DFT results

crystal; symmetry; system; lab value; method; remark; result
Mo3Nb; #63; -; -; WC; -; theoretical band gap 0.00 eV
Pb4SnSe2Te3; R3m; -; -; r²SCAN; doubtful; average electron effective mass 0.15 mₑ
NbRu5; #65; -; -; SevenNet-l3i5 (machine-learned potential); -; "isotropic shear modulus μ (Hill approximation) 56.08 GPa; Young's modulus (Voigt–Reuss–Hill average) 157.6 GPa; highest zone-center phonon frequency of the computed cell 198.1 1/cm; isotropic Poisson ratio (VRH) 0.405; polycrystalline longitudinal sound velocity 5.598 km/s; vt (polycrystal) 2.233 km/s"
BaPtIrGe2; #119; -; -; optPBE-vdW; -; density of states within about 0.2 eV of the Fermi energy 0.442 states/eV per atom
Ag4TeS7; #1; -; -; DD-RSH-CAM; -; theoretical band gap 2.69 eV
Mg3BN3; #123; +3% biaxial strain in the (001) plane; -; TPSS; -; theoretical band gap 0.00 eV
Sn2SiGe2; Cm; -; -; PET-OMat-S (machine-learned potential); without LO-TO splitting; top zone-centre optical mode 350 1/cm
MgPd3Cu2; #164; -; -; r²SCAN+rVV10; -; atomic volume 13.7 Å³ per atom
TiTaMo2; #225; -; -; LDA; -; lowest optical phonon frequency at Γ (imaginary shown as negative) 190.4 1/cm
IrRhPt10; #12; -; -; HISS; -; atomic volume 14.8 Å³ per atom
In2SbSe; #123; on the lattice of In2SbTe; -; HISS; without LO-TO splitting; top zone-centre optical mode 136 1/cm
GaAlS2Se; #8; -; -; r²SCAN; -; theoretical band gap 2.40 eV
Cd2HfSnO6; #146; +3% biaxial strain in the (0001) plane, other dimensions held; -; r²SCAN; -; "lowest optical phonon frequency at Γ (imaginary shown as negative) 72.97 1/cm; direction-averaged optical dielectric constant 4.634; static refractive index n(0) averaged over directions 2.153; optical birefringence (extraordinary minus ordinary) -0.080"
ZnCdHg2Te4; P-42m; -; -; PBEsol; -; "lowest optical phonon frequency at Γ (imaginary shown as negative) 19.17 1/cm; mean κ_lat (T = 300 K) 1.738 W/(m K); basal-plane (⊥ c) lattice thermal conductivity at T = 300 K 1.832 W/(m K); orientation-averaged phonon thermal conductivity at 300 K for isotopically pure material 1.745 W/(m K)"
Ga3AlPAs3; #38; -0.75% biaxial strain in the (001) plane; -; PBEsol+D3(BJ); -; atomic volume 21.6 Å³ per atom
TiPd5Zn; #123; -; -; SG4; -; atomic volume 15.2 Å³ per atom
HfO2; P42/nmc; -; HfO2 (monoclinic, P21/c): highest zone-centre phonon = 774 cm⁻¹ (highest Raman-active mode, Raman spectroscopy); PBEsol; without LO-TO splitting; top zone-centre optical mode 663 1/cm
Al2PSb; R3m; +0.75% uniaxial strain along [0001]; -; r²SCAN; -; lowest optical phonon frequency at Γ (imaginary shown as negative) 48.03 1/cm
tetragonal SrCuO2; -; +0.8% biaxial strain in the (001) plane; -; LDA; -; atomic volume 12.6 Å³ per atom
NaBiSn2O6; R3; -; -; PBEsol; -; E_form -1.60 eV/atom
Ag2HgZrS2TeSe; P1; -; -; r²SCAN; -; "mass density 5.862 g/cc; average nearest-neighbour interatomic distance 2.531 Å; lattice parameter a 6.005 Å; lattice constant b 6.034 Å; lattice parameter c 7.383 Å; ⟨d⟩ from the Zr site to its 4 NNs 2.547 Å"
ScZr2Al6; #191; -; -; PET-OMat-S (machine-learned potential); -; "isotropic shear modulus μ (Hill approximation) 63.69 GPa; Young's modulus (Voigt–Reuss–Hill average) 157.2 GPa; elastic modulus C11 180.5 GPa; elastic modulus C12 62.23 GPa; elastic modulus C13 61.63 GPa; elastic modulus C33 155.9 GPa"
CaFeOS; Cmc21; on the lattice of CaCoOS; -; r²SCAN+rVV10; -; largest local magnetic moment (spin contribution) 3.052 μB
In2SiGeS6; Cm; -; -; r²SCAN+D3(BJ); -; static dielectric constant 12.1
Pd2Tl3; #164; -1.6% biaxial strain in the (10-10) plane; -; r²SCAN+SOC; -; density of states within about 0.2 eV of the Fermi energy 0.281 states/eV per atom
NiRhAl2; #119; -; -; HSEsol; -; "density of states within about 0.2 eV of the Fermi energy 0.307 states/eV per atom; mean magnitude of the group velocity on the Fermi surface 6.877 10⁵ m/s"
CsNaCdO2; #12; -; -; N12; -; average electron effective mass 0.31 mₑ
Cd4Hg2S3Te2Se; #8; -; -; HISS; -; theoretical band gap 0.98 eV
ReNi2; Cmcm; -; -; PBEsol+DMFT; -; "maximum dynamically screened moment of a d shell in the paramagnetic state 0.051 μB; maximum equal-time d-shell moment 1.052 μB; mass enhancement factor 1.214"
In4SiGe3O14; #1; -; -; MACE-MPA-0+D3(BJ) (machine-learned potential); -; atomic volume 12.9 Å³ per atom
Pt4Pd4ZnAg; C2/m; -; -; r²SCAN+SOC; doubtful: it includes the strain energy of another functional's geometry; E_form -0.12 eV/atom
Ba3Ca; #65; -; -; PBEsol; -; "density of states within about 0.2 eV of the Fermi energy 1.229 states/eV per atom; free-carrier plasma energy averaged over all directions 2.314 eV; product of resistivity and electron mean free path, averaged over directions 30.31 10⁻¹⁶ Ω m²"